Calculated properties

Compound & Symmetry & System & Method & Anisotropic Eliashberg T$_c$ (r2SCAN, with any spin-orbit correction) [K] \\
\hline
ZrNbCN & P4/mmm & spin-orbit: if heavy & anisotropic Eliashberg theory in r²SCAN & 16.3 \\
LiMgAl$_6$ & Fm-3m & spin-orbit: if heavy & anisotropic Eliashberg theory in r²SCAN & 1.0 \\
Nb$_3$C & Pmmn & - & anisotropic Eliashberg theory in r²SCAN & 0.2 \\
Si$_3$B$_{11}$ & Cm & spin-orbit: if heavy & anisotropic Eliashberg theory in r²SCAN & 6.3 \\
Zr$_2$NbSe & P4/nmm & spin-orbit: if heavy & anisotropic Eliashberg theory in r²SCAN & 5.6 \\
YB & R-3m & - & anisotropic Eliashberg theory in r²SCAN & 6.6 \\
Sr$_4$CdSi$_7$ & P-6m2 & spin-orbit: if heavy & anisotropic Eliashberg theory in r²SCAN & 8.0 \\
TiVC$_2$ & Fd-3m & - & anisotropic Eliashberg theory in r²SCAN & 5.3 \\
Pd3S & Cmcm & spin-orbit: if heavy & anisotropic Eliashberg theory in r²SCAN & 0.0 \\
Cu$_4$Ge & I4/m & - & anisotropic Eliashberg theory in r²SCAN & 0.0 \\
TiNb$_2$Se & P4/nmm & spin-orbit: if heavy & anisotropic Eliashberg theory in r²SCAN & 3.8 \\
LiAl3B8 & P6/mmm & spin-orbit: if heavy & anisotropic Eliashberg theory in r²SCAN & 0.3 \\
TiV$_2$C$_3$ & P2$_1$/m & spin-orbit: if heavy & anisotropic Eliashberg theory in r²SCAN & 8.5 \\
Li$_2$BC & R3m & spin-orbit: if heavy & anisotropic Eliashberg theory in r²SCAN & 0.0 \\
TiMoB$_4$ & P6/mmm & spin-orbit: if heavy & anisotropic Eliashberg theory in r²SCAN & 10.2 \\
YB$_2$C$_2$ & Pbam & spin-orbit: if heavy & anisotropic Eliashberg theory in r²SCAN & 0.2 \\
Li$_2$AlB$_2$ & R-3m & spin-orbit: if heavy & anisotropic Eliashberg theory in r²SCAN & 34.3 \\
Zr$_2$NbC$_3$ & P6$_3$/mmc & spin-orbit: if heavy & anisotropic Eliashberg theory in r²SCAN & 30.6 \\
ZrNbC$_2$ & P4/nmm & spin-orbit: if heavy & anisotropic Eliashberg theory in r²SCAN & 17.0 \\
LiB12 & I-42m & spin-orbit: if heavy & anisotropic Eliashberg theory in r²SCAN & 53.7 \\
Ti$_6$NbCN$_6$ & R3m & spin-orbit: if heavy & anisotropic Eliashberg theory in r²SCAN & 15.5 \\
Nb2CH & R-3m & spin-orbit: if heavy & anisotropic Eliashberg theory in r²SCAN & 2.8 \\
ZrNb$_2$C$_3$ & P6$_3$/mmc & - & anisotropic Eliashberg theory in r²SCAN & 5.6 \\
Y3NS & C2/m & spin-orbit: if heavy & anisotropic Eliashberg theory in r²SCAN & 0.0 \\